Task: estimate the DD-RSH-CAM result for a B interstitial in rutile MgF₂ (P4₂/mnm).
Answer: distance between B and its nearest neighbor F in the +3 charge state 1.36 Å, distance between B and its nearest neighbor F in the +1 charge state 1.46 Å, distance between B and its nearest neighbor F in the 0 charge state 1.31 Å, distance between B and its nearest neighbor F in the -1 charge state 1.42 Å, distance between B and its nearest neighbor F in the -2 charge state 1.62 Å and distance between B and its nearest neighbor F in the -3 charge state 1.84 Å

Task: estimate the r2SCAN result for a B interstitial in alpha-AlF₃ (R3̄c).
Answer: distance between B and its nearest neighbor F in the +3 charge state 1.36 Å, distance between B and its nearest neighbor F in the +1 charge state 1.46 Å, distance between B and its nearest neighbor F in the 0 charge state 1.29 Å and distance between B and its nearest neighbor F in the -1 charge state 1.37 Å

Q: What does HSE06 give for B on Ca's site in CaF2 (Fm-3m)?
A: The distance between B and its nearest neighbor F in the +1 charge state is 1.41 Å, the B displacement from the ideal lattice site, charge state +1 is 0.02 Å, the distance between B and its nearest neighbor F in the -1 charge state is 1.29 Å, the B displacement from the ideal lattice site, charge state -1 is 1.29 Å, the distance between B and its nearest neighbor F in the -2 charge state is 1.30 Å and the B displacement from the ideal lattice site, charge state -2 is 1.49 Å.